First-principles data

Q: What does PET-OMAD-S (machine-learned potential) give for NaAuI6 [P-1]?
A: The cell volume per atom is 41.1 A^3/atom.

Q: What does r2SCAN+rVV10 give for Pd2Se3 [R-3m] (at a pressure of 1 GPa)?
A: The cell volume per atom is 18.7 A^3/atom.

Task: estimate the SevenNet-0 (machine-learned potential) result for La3Y3P2As4 [C2].
Answer: cell volume per atom 26.6 A^3/atom

Q: What does rVV10 give for Ta3ReS6Se2 [Imm2]?
A: The cell volume per atom is 20.2 A^3/atom.

Task: estimate the r²SCAN result for chalcopyrite MgGeAs2 (at a pressure of 0.5 GPa).
Answer: cell volume per atom 24.4 A^3/atom

Q: What does r²SCAN give for K5AuO2Se [P4/mmm]?
A: The cell volume per atom is 28.3 A^3/atom.

Q: What does r²SCAN give for Sr4As2ClBr [P-1]?
A: The cell volume per atom is 31.7 A^3/atom.

Q: What does r²SCAN give for CuInSn6 [R-3] (ε_[1-100] = -3.6%, uniaxial) (remark: doubtful)?
A: The cell volume per atom is 26.2 A^3/atom.